Computed values

compound & symmetry & functional & computed least direct gap by G0W0 with spin-orbit coupling [eV] & computed excess of the least direct gap over the band gap by G0W0 with spin-orbit coupling [eV] \\
\hline
rhombohedral Sn2P2S6 & R-3, no. 148 & G0W0@r2SCAN (with r2SCAN's spin-orbit coupling added) & 2.63 & 0.27 \\